LiKO (Cmce) was studied in r2SCAN+rVV10, where its ρ_calc equals 2.41 g/cc, its energy above the convex hull of competing phases equals 7 meV per atom and its atomization energy per atom equals 3.40 eV/atom.
RbAlO2 (rubidium aluminate) (Fd-3m) was studied in HSE06 hybrid DFT, where its calculated minimum direct band gap equals 5.07 eV, its ρ_calc equals 3.70 g/cc and its energy above the convex hull of competing phases equals 19 meV per atom.
Within HSE06 hybrid DFT, MnCuCsTe2 (I-4m2) is found to have a calculated minimum direct band gap of 2.52 eV.
ScBeCuS3 (R3m) was studied in r2SCAN meta-GGA, where its mean atomic volume equals 16.9 Å³ per atom.
Within r2SCAN meta-GGA, Ir3RhB (R3m) is found to have a total magnetic moment per atom of 0.00 μB per atom.
Within r2SCAN meta-GGA, ZrCaN2 (R-3m) is found to have a total magnetic moment per atom of 0.00 μB per atom.
Within r2SCAN+rVV10, TlAgTeO3 (Iba2) is found to have an E_f of -0.84 eV/atom.
Within HSE06 hybrid DFT, TaCsB2O6 (Cm) is found to have a calculated minimum direct band gap of 5.46 eV and a ρ_calc of 4.88 g/cc.